First-principles data

When gaseous Pt(MeCp)Me2 (name: dimethyl(methylcyclopentadienyl)platinum) is calculated with binary-encounter-Bethe (BEB) theory on Hartree-Fock orbitals with an ωB97M-V threshold (remark: not checked against measurements; Hartree-Fock's electronic state may differ from DFT's), the total electron-impact ionization cross section at 50 eV is 23.6 Å², the total electron-impact ionization cross section at 70 eV is 25.0 Å², the total electron-impact ionization cross section at 100 eV is 24.4 Å², the total electron-impact ionization cross section at 200 eV is 19.5 Å², the total electron-impact ionization cross section at 500 eV is 11.5 Å² and the total electron-impact ionization cross section at 1000 eV is 6.99 Å².
We ran binary-encounter-Bethe (BEB) theory on Hartree-Fock orbitals with an ωB97M-V threshold on gaseous Ir(C5Me5)(C2H4) (name: (ethylene)(pentamethylcyclopentadienyl)iridium) (remark: not checked against measurements; Hartree-Fock's electronic state may differ from DFT's) and found that its total electron-impact ionization cross section at 50 eV is 33.7 Å², its total electron-impact ionization cross section at 70 eV is 35.5 Å², its total electron-impact ionization cross section at 100 eV is 34.5 Å², its total electron-impact ionization cross section at 200 eV is 27.4 Å², its total electron-impact ionization cross section at 500 eV is 16.0 Å² and its total electron-impact ionization cross section at 1000 eV is 9.72 Å².
When gaseous ZnMe(NEt2) (name: (diethylamido)(methyl)zinc) is calculated with binary-encounter-Bethe (BEB) theory on Hartree-Fock orbitals with an ωB97M-V threshold (remark: not checked against measurements), the total electron-impact ionization cross section at 50 eV is 17.6 Å², the total electron-impact ionization cross section at 70 eV is 18.8 Å², the total electron-impact ionization cross section at 100 eV is 18.5 Å², the total electron-impact ionization cross section at 200 eV is 15.0 Å², the total electron-impact ionization cross section at 500 eV is 9.13 Å² and the total electron-impact ionization cross section at 1000 eV is 5.65 Å².
We ran binary-encounter-Bethe (BEB) theory on Hartree-Fock orbitals with an ωB97M-V threshold on gaseous In(NMe2) (name: (dimethylamido)indium) (remark: not checked against measurements) and found that its total electron-impact ionization cross section at 50 eV is 12.3 Å², its total electron-impact ionization cross section at 70 eV is 12.9 Å², its total electron-impact ionization cross section at 100 eV is 12.4 Å², its total electron-impact ionization cross section at 200 eV is 9.93 Å², its total electron-impact ionization cross section at 500 eV is 5.94 Å² and its total electron-impact ionization cross section at 1000 eV is 3.64 Å².
We ran binary-encounter-Bethe (BEB) theory on Hartree-Fock orbitals with an ωB97M-V threshold on gaseous B(OEt)2 (name: diethoxoboron) (remark: not checked against measurements) and found that its total electron-impact ionization cross section at 50 eV is 13.5 Å², its total electron-impact ionization cross section at 70 eV is 14.8 Å², its total electron-impact ionization cross section at 100 eV is 14.7 Å², its total electron-impact ionization cross section at 200 eV is 12.0 Å², its total electron-impact ionization cross section at 500 eV is 7.23 Å² and its total electron-impact ionization cross section at 1000 eV is 4.42 Å².
When gaseous Ru(CO)2(PH3) (name: dicarbonyl(phosphine)ruthenium) is calculated with binary-encounter-Bethe (BEB) theory on Hartree-Fock orbitals with an ωB97M-V threshold (remark: not checked against measurements; Hartree-Fock's electronic state may differ from DFT's), the total electron-impact ionization cross section at 50 eV is 15.2 Å², the total electron-impact ionization cross section at 70 eV is 16.1 Å², the total electron-impact ionization cross section at 100 eV is 15.9 Å², the total electron-impact ionization cross section at 200 eV is 12.9 Å², the total electron-impact ionization cross section at 500 eV is 7.78 Å² and the total electron-impact ionization cross section at 1000 eV is 4.76 Å².
We ran binary-encounter-Bethe (BEB) theory on Hartree-Fock orbitals with an ωB97M-V threshold on gaseous Mo(NtBu)2(OH) (name: bis(tert-butylimido)(hydroxo)molybdenum) (remark: not checked against measurements; Hartree-Fock's electronic state may differ from DFT's) and found that its total electron-impact ionization cross section at 50 eV is 28.0 Å², its total electron-impact ionization cross section at 70 eV is 30.2 Å², its total electron-impact ionization cross section at 100 eV is 29.8 Å², its total electron-impact ionization cross section at 200 eV is 24.1 Å², its total electron-impact ionization cross section at 500 eV is 14.3 Å² and its total electron-impact ionization cross section at 1000 eV is 8.73 Å².
We ran binary-encounter-Bethe (BEB) theory on Hartree-Fock orbitals with an ωB97M-V threshold on gaseous Mo(PhEt)(CO)2 (name: dicarbonyl(ethylbenzene)molybdenum) (remark: not checked against measurements; Hartree-Fock's electronic state may differ from DFT's) and found that its total electron-impact ionization cross section at 50 eV is 26.9 Å², its total electron-impact ionization cross section at 70 eV is 28.7 Å², its total electron-impact ionization cross section at 100 eV is 28.2 Å², its total electron-impact ionization cross section at 200 eV is 22.7 Å², its total electron-impact ionization cross section at 500 eV is 13.5 Å² and its total electron-impact ionization cross section at 1000 eV is 8.24 Å².
When gaseous Ir(NH2)3 (name: triamidoiridium) is calculated with binary-encounter-Bethe (BEB) theory on Hartree-Fock orbitals with an ωB97M-V threshold (remark: not checked against measurements; Hartree-Fock's electronic state may differ from DFT's), the total electron-impact ionization cross section at 50 eV is 13.5 Å², the total electron-impact ionization cross section at 70 eV is 14.3 Å², the total electron-impact ionization cross section at 100 eV is 14.0 Å², the total electron-impact ionization cross section at 200 eV is 11.3 Å², the total electron-impact ionization cross section at 500 eV is 6.74 Å² and the total electron-impact ionization cross section at 1000 eV is 4.11 Å².
We ran binary-encounter-Bethe (BEB) theory on Hartree-Fock orbitals with an ωB97M-V threshold on gaseous Pt(PMe3) (name: (trimethylphosphine)platinum) (remark: not checked against measurements; its ionization threshold is unsure; Hartree-Fock's electronic state may differ from DFT's) and found that its total electron-impact ionization cross section at 50 eV is 19.9 Å², its total electron-impact ionization cross section at 70 eV is 20.6 Å², its total electron-impact ionization cross section at 100 eV is 19.8 Å², its total electron-impact ionization cross section at 200 eV is 15.5 Å², its total electron-impact ionization cross section at 500 eV is 9.01 Å² and its total electron-impact ionization cross section at 1000 eV is 5.44 Å².
When gaseous Ni(CNMe) (name: (methyl isocyanide)nickel) is calculated with binary-encounter-Bethe (BEB) theory on Hartree-Fock orbitals with an ωB97M-V threshold (remark: not checked against measurements; its ionization threshold is unsure; Hartree-Fock's electronic state may differ from DFT's), the total electron-impact ionization cross section at 50 eV is 8.03 Å², the total electron-impact ionization cross section at 70 eV is 8.84 Å², the total electron-impact ionization cross section at 100 eV is 9.03 Å², the total electron-impact ionization cross section at 200 eV is 7.92 Å², the total electron-impact ionization cross section at 500 eV is 5.18 Å² and the total electron-impact ionization cross section at 1000 eV is 3.30 Å².
When gaseous ZrCpBr2 (name: dibromo(cyclopentadienyl)zirconium) is calculated with binary-encounter-Bethe (BEB) theory on Hartree-Fock orbitals with an ωB97M-V threshold (remark: not checked against measurements; Hartree-Fock's electronic state may differ from DFT's), the total electron-impact ionization cross section at 50 eV is 21.7 Å², the total electron-impact ionization cross section at 70 eV is 22.5 Å², the total electron-impact ionization cross section at 100 eV is 21.4 Å², the total electron-impact ionization cross section at 200 eV is 16.6 Å², the total electron-impact ionization cross section at 500 eV is 9.54 Å² and the total electron-impact ionization cross section at 1000 eV is 5.74 Å².
We ran binary-encounter-Bethe (BEB) theory on Hartree-Fock orbitals with an ωB97M-V threshold on gaseous NbH (name: niobium monohydride) (remark: not checked against measurements; Hartree-Fock's electronic state may differ from DFT's) and found that its total electron-impact ionization cross section at 50 eV is 6.98 Å², its total electron-impact ionization cross section at 70 eV is 6.83 Å², its total electron-impact ionization cross section at 100 eV is 6.29 Å², its total electron-impact ionization cross section at 200 eV is 4.71 Å², its total electron-impact ionization cross section at 500 eV is 2.67 Å² and its total electron-impact ionization cross section at 1000 eV is 1.60 Å².
We ran binary-encounter-Bethe (BEB) theory on Hartree-Fock orbitals with an ωB97M-V threshold on gaseous MoCp2(OMe) (name: bis(cyclopentadienyl)(methoxo)molybdenum) (remark: not checked against measurements; Hartree-Fock's electronic state may differ from DFT's) and found that its total electron-impact ionization cross section at 50 eV is 29.3 Å², its total electron-impact ionization cross section at 70 eV is 31.1 Å², its total electron-impact ionization cross section at 100 eV is 30.4 Å², its total electron-impact ionization cross section at 200 eV is 24.3 Å², its total electron-impact ionization cross section at 500 eV is 14.3 Å² and its total electron-impact ionization cross section at 1000 eV is 8.72 Å².
When gaseous Lu(OH)2 (name: dihydroxolutetium) is calculated with binary-encounter-Bethe (BEB) theory on Hartree-Fock orbitals with an ωB97M-V threshold (remark: not checked against measurements; Hartree-Fock's electronic state may differ from DFT's), the total electron-impact ionization cross section at 50 eV is 7.46 Å², the total electron-impact ionization cross section at 70 eV is 7.98 Å², the total electron-impact ionization cross section at 100 eV is 7.98 Å², the total electron-impact ionization cross section at 200 eV is 6.83 Å², the total electron-impact ionization cross section at 500 eV is 4.50 Å² and the total electron-impact ionization cross section at 1000 eV is 2.97 Å².
We ran binary-encounter-Bethe (BEB) theory on Hartree-Fock orbitals with an ωB97M-V threshold on gaseous Ru(CO)3 (name: tricarbonylruthenium) (remark: not checked against measurements; Hartree-Fock's electronic state may differ from DFT's) and found that its total electron-impact ionization cross section at 50 eV is 11.9 Å², its total electron-impact ionization cross section at 70 eV is 13.1 Å², its total electron-impact ionization cross section at 100 eV is 13.3 Å², its total electron-impact ionization cross section at 200 eV is 11.3 Å², its total electron-impact ionization cross section at 500 eV is 7.03 Å² and its total electron-impact ionization cross section at 1000 eV is 4.37 Å².
We ran binary-encounter-Bethe (BEB) theory on Hartree-Fock orbitals with an ωB97M-V threshold on gaseous TiCp(OMe)2 (name: (cyclopentadienyl)dimethoxotitanium) (remark: not checked against measurements; Hartree-Fock's electronic state may differ from DFT's) and found that its total electron-impact ionization cross section at 50 eV is 21.6 Å², its total electron-impact ionization cross section at 70 eV is 23.1 Å², its total electron-impact ionization cross section at 100 eV is 22.7 Å², its total electron-impact ionization cross section at 200 eV is 18.4 Å², its total electron-impact ionization cross section at 500 eV is 11.0 Å² and its total electron-impact ionization cross section at 1000 eV is 6.73 Å².
When gaseous Au(PF3) (name: (trifluorophosphine)gold) is calculated with binary-encounter-Bethe (BEB) theory on Hartree-Fock orbitals with an ωB97M-V threshold (remark: not checked against measurements; Hartree-Fock's electronic state may differ from DFT's), the total electron-impact ionization cross section at 50 eV is 9.20 Å², the total electron-impact ionization cross section at 70 eV is 10.2 Å², the total electron-impact ionization cross section at 100 eV is 10.5 Å², the total electron-impact ionization cross section at 200 eV is 9.11 Å², the total electron-impact ionization cross section at 500 eV is 5.82 Å² and the total electron-impact ionization cross section at 1000 eV is 3.66 Å².
We ran binary-encounter-Bethe (BEB) theory on Hartree-Fock orbitals with an ωB97M-V threshold on gaseous ZrCl(NMe2)2 (name: chlorobis(dimethylamido)zirconium) (remark: not checked against measurements; Hartree-Fock's electronic state may differ from DFT's) and found that its total electron-impact ionization cross section at 50 eV is 21.8 Å², its total electron-impact ionization cross section at 70 eV is 23.1 Å², its total electron-impact ionization cross section at 100 eV is 22.4 Å², its total electron-impact ionization cross section at 200 eV is 17.7 Å², its total electron-impact ionization cross section at 500 eV is 10.4 Å² and its total electron-impact ionization cross section at 1000 eV is 6.28 Å².
When gaseous MoMe(CO)3 (name: tricarbonyl(methyl)molybdenum) is calculated with binary-encounter-Bethe (BEB) theory on Hartree-Fock orbitals with an ωB97M-V threshold (remark: not checked against measurements; Hartree-Fock's electronic state may differ from DFT's), the total electron-impact ionization cross section at 50 eV is 14.1 Å², the total electron-impact ionization cross section at 70 eV is 15.4 Å², the total electron-impact ionization cross section at 100 eV is 15.5 Å², the total electron-impact ionization cross section at 200 eV is 12.9 Å², the total electron-impact ionization cross section at 500 eV is 7.86 Å² and the total electron-impact ionization cross section at 1000 eV is 4.85 Å².
When gaseous Ge(NMe2)2 (name: bis(dimethylamido)germanium) is calculated with binary-encounter-Bethe (BEB) theory on Hartree-Fock orbitals with an ωB97M-V threshold (remark: not checked against measurements), the total electron-impact ionization cross section at 50 eV is 18.2 Å², the total electron-impact ionization cross section at 70 eV is 19.1 Å², the total electron-impact ionization cross section at 100 eV is 18.5 Å², the total electron-impact ionization cross section at 200 eV is 14.5 Å², the total electron-impact ionization cross section at 500 eV is 8.45 Å² and the total electron-impact ionization cross section at 1000 eV is 5.10 Å².
We ran binary-encounter-Bethe (BEB) theory on Hartree-Fock orbitals with an ωB97M-V threshold on gaseous Se(NMe2) (name: (dimethylamido)selenium) (remark: not checked against measurements) and found that its total electron-impact ionization cross section at 50 eV is 11.5 Å², its total electron-impact ionization cross section at 70 eV is 11.9 Å², its total electron-impact ionization cross section at 100 eV is 11.4 Å², its total electron-impact ionization cross section at 200 eV is 8.80 Å², its total electron-impact ionization cross section at 500 eV is 5.06 Å² and its total electron-impact ionization cross section at 1000 eV is 3.04 Å².
We ran binary-encounter-Bethe (BEB) theory on Hartree-Fock orbitals with an ωB97M-V threshold on gaseous TiCp(OH) (name: (cyclopentadienyl)(hydroxo)titanium) (remark: not checked against measurements; Hartree-Fock's electronic state may differ from DFT's) and found that its total electron-impact ionization cross section at 50 eV is 15.3 Å², its total electron-impact ionization cross section at 70 eV is 16.3 Å², its total electron-impact ionization cross section at 100 eV is 16.0 Å², its total electron-impact ionization cross section at 200 eV is 12.9 Å², its total electron-impact ionization cross section at 500 eV is 7.74 Å² and its total electron-impact ionization cross section at 1000 eV is 4.73 Å².
When gaseous MoCl3(NCMe) (name: (acetonitrile)trichloromolybdenum) is calculated with binary-encounter-Bethe (BEB) theory on Hartree-Fock orbitals with an ωB97M-V threshold (remark: not checked against measurements; Hartree-Fock's electronic state may differ from DFT's), the total electron-impact ionization cross section at 50 eV is 18.8 Å², the total electron-impact ionization cross section at 70 eV is 19.8 Å², the total electron-impact ionization cross section at 100 eV is 19.3 Å², the total electron-impact ionization cross section at 200 eV is 15.2 Å², the total electron-impact ionization cross section at 500 eV is 8.90 Å² and the total electron-impact ionization cross section at 1000 eV is 5.38 Å².
We ran binary-encounter-Bethe (BEB) theory on Hartree-Fock orbitals with an ωB97M-V threshold on gaseous Mo(OMe)3 (name: trimethoxomolybdenum) (remark: not checked against measurements; Hartree-Fock's electronic state may differ from DFT's) and found that its total electron-impact ionization cross section at 50 eV is 15.5 Å², its total electron-impact ionization cross section at 70 eV is 17.0 Å², its total electron-impact ionization cross section at 100 eV is 17.1 Å², its total electron-impact ionization cross section at 200 eV is 14.2 Å², its total electron-impact ionization cross section at 500 eV is 8.67 Å² and its total electron-impact ionization cross section at 1000 eV is 5.33 Å².
When gaseous HfCl(NH2) (name: amidochlorohafnium) is calculated with binary-encounter-Bethe (BEB) theory on Hartree-Fock orbitals with an ωB97M-V threshold (remark: not checked against measurements; Hartree-Fock's electronic state may differ from DFT's; the spin-orbit correction may lower a closed shell slightly too much), the total electron-impact ionization cross section at 50 eV is 10.6 Å², the total electron-impact ionization cross section at 70 eV is 10.8 Å², the total electron-impact ionization cross section at 100 eV is 10.2 Å², the total electron-impact ionization cross section at 200 eV is 7.84 Å², the total electron-impact ionization cross section at 500 eV is 4.52 Å² and the total electron-impact ionization cross section at 1000 eV is 2.72 Å².
When gaseous Mo(NtBu)(OH) (name: (tert-butylimido)(hydroxo)molybdenum) is calculated with binary-encounter-Bethe (BEB) theory on Hartree-Fock orbitals with an ωB97M-V threshold (remark: not checked against measurements; Hartree-Fock's electronic state may differ from DFT's), the total electron-impact ionization cross section at 50 eV is 17.6 Å², the total electron-impact ionization cross section at 70 eV is 18.8 Å², the total electron-impact ionization cross section at 100 eV is 18.5 Å², the total electron-impact ionization cross section at 200 eV is 15.0 Å², the total electron-impact ionization cross section at 500 eV is 8.91 Å² and the total electron-impact ionization cross section at 1000 eV is 5.44 Å².
When gaseous Mo(MeCp)(CO)2(NO) (name: dicarbonyl(methylcyclopentadienyl)(nitrosyl)molybdenum) is calculated with binary-encounter-Bethe (BEB) theory on Hartree-Fock orbitals with an ωB97M-V threshold (remark: not checked against measurements; its ionization threshold is unsure; Hartree-Fock's electronic state may differ from DFT's), the total electron-impact ionization cross section at 50 eV is 23.6 Å², the total electron-impact ionization cross section at 70 eV is 25.5 Å², the total electron-impact ionization cross section at 100 eV is 25.4 Å², the total electron-impact ionization cross section at 200 eV is 20.9 Å², the total electron-impact ionization cross section at 500 eV is 12.6 Å² and the total electron-impact ionization cross section at 1000 eV is 7.73 Å².
We ran binary-encounter-Bethe (BEB) theory on Hartree-Fock orbitals with an ωB97M-V threshold on gaseous LuMe2 (name: dimethyllutetium) (remark: not checked against measurements; Hartree-Fock's electronic state may differ from DFT's) and found that its total electron-impact ionization cross section at 50 eV is 10.7 Å², its total electron-impact ionization cross section at 70 eV is 10.9 Å², its total electron-impact ionization cross section at 100 eV is 10.4 Å², its total electron-impact ionization cross section at 200 eV is 8.34 Å², its total electron-impact ionization cross section at 500 eV is 5.21 Å² and its total electron-impact ionization cross section at 1000 eV is 3.37 Å².
We ran binary-encounter-Bethe (BEB) theory on Hartree-Fock orbitals with an ωB97M-V threshold on gaseous GaMe(AsH3) (name: (arsine)(methyl)gallium) (remark: not checked against measurements) and found that its total electron-impact ionization cross section at 50 eV is 11.8 Å², its total electron-impact ionization cross section at 70 eV is 12.0 Å², its total electron-impact ionization cross section at 100 eV is 11.2 Å², its total electron-impact ionization cross section at 200 eV is 8.56 Å², its total electron-impact ionization cross section at 500 eV is 5.01 Å² and its total electron-impact ionization cross section at 1000 eV is 3.07 Å².
When gaseous HfCpMe2 (name: (cyclopentadienyl)dimethylhafnium) is calculated with binary-encounter-Bethe (BEB) theory on Hartree-Fock orbitals with an ωB97M-V threshold (remark: not checked against measurements; Hartree-Fock's electronic state may differ from DFT's), the total electron-impact ionization cross section at 50 eV is 21.0 Å², the total electron-impact ionization cross section at 70 eV is 21.9 Å², the total electron-impact ionization cross section at 100 eV is 21.0 Å², the total electron-impact ionization cross section at 200 eV is 16.4 Å², the total electron-impact ionization cross section at 500 eV is 9.53 Å² and the total electron-impact ionization cross section at 1000 eV is 5.75 Å².
When gaseous FeCpCl(CO) (name: carbonylchloro(cyclopentadienyl)iron) is calculated with binary-encounter-Bethe (BEB) theory on Hartree-Fock orbitals with an ωB97M-V threshold (remark: not checked against measurements; Hartree-Fock's electronic state may differ from DFT's; a ground state's spin is unsure), the total electron-impact ionization cross section at 50 eV is 16.9 Å², the total electron-impact ionization cross section at 70 eV is 18.3 Å², the total electron-impact ionization cross section at 100 eV is 18.3 Å², the total electron-impact ionization cross section at 200 eV is 15.1 Å², the total electron-impact ionization cross section at 500 eV is 9.23 Å² and the total electron-impact ionization cross section at 1000 eV is 5.70 Å².